Q: What does optB88-vdW//r²SCAN+rVV10 give for the reaction Mo(C6H6)2 → C12H11Mo* + H* (by C-H scission, on the surface's metal atoms) at a full inhibitor layer of bis(dimethylamino)dimethylsilane (bound by SiMe2(NMe2)2 → SiC4H12N* + C2H6N*; 1.1 per nm²), less one molecule per cell, on TiN(100) (clean surface) (1.78 nm² periodic slab model) (remark: not checked against measurements; its electronic state is in doubt)?
A: The activation barrier relative to the adsorbed state is 1.61 eV.

Q: What does transition-state theory on HSE06-D3(BJ)//r²SCAN+rVV10 give for tetrakis(dimethylamido)hafnium adsorbed on a full inhibitor layer of bis(dimethylamino)dimethylsilane (bound by SiMe2(NMe2)2 + H* → SiC4H12N* + C2H7N; 2.1 per nm²) on non-crystalline SiO2 with 4.1 surface OH groups per square nanometer (1.45 nm² periodic slab model) (remark: not checked against measurements; one patch of a glass that a learned potential made; the slab has a lower form; with estimated vibrations)?
A: The log10 of the rate constant for non-dissociative desorption in s⁻¹ at 150 °C is 11.4 and the log10 of the rate constant for non-dissociative desorption in s⁻¹ at 250 °C is 12.9.

Q: What does LAK on r²SCAN geometries give for an O atom (bonded to 4 In; 3.83 Å from the defect) at interstitial H (charge -1; as H on metal; nearest metals In at 1.8 Å, In at 2.0 Å, In at 2.2 Å, In at 3.0 Å and In at 3.4 Å) in amorphous In2O3 (a-In2O3) (remark: such values missed their lab check; a learned potential made the glass; usually not the lowest form at this charge; includes a lasting rearrangement of the glass)?
A: The C_Q (e²qQ/h) of ¹⁷O is -2.28 MHz.

Q: What does PBE0-D3(BJ) give for the gas-phase reaction Zn(nBu)Cl → ZnHCl + C4H8 (C4H8: 1-butene)?
A: The absolute wavenumber of the transition state's imaginary normal mode is 800 cm^-1, the dTS(C-H), breaking bond is 1.680 Å, the dTS(Zn-C), breaking bond is 2.053 Å and the transition-state Zn-H bond length (bond being formed) is 1.667 Å.